Calculated properties

With DFT (r2SCAN), we obtain for UCrC2 in Pnma an E_f of -0.21 eV atom⁻¹.